DFT results

According to r2SCAN, BaSbTe₃ in P2₁2₁2₁ has a magnetic moment per atom of 0.0 μB/atom. At the r²SCAN+rVV10 level, AsBa₂CdP in Cmc2₁ shows a magnetic moment per atom of 0.0 μB/atom.